Computed values

[HSE06 ΔSCF on r2SCAN+rVV10 geometries] surface-fluorinated monoclinic HfO2(001) bearing 7.6 bridging fluorine atoms per square nanometer, surface Hf atom (bonded to 5 O and 2 F, and to F of the adsorbate; 1.4 Å below the adsorbate-free surface's top heavy atom) beside intact adsorbed BF3, at a coverage of 0.95/nm² (remark: its lab check passed, but had no case like this; one of several forms of this termination; the surface is metastable, as it has a lower form; its calibration, in a metal, may not carry over; less sure for a transition metal in a compound): EB(Hf 4f7/2) (adsorbate-free surface E_vac = 0, calibrated to one experimental line) = 23.36 eV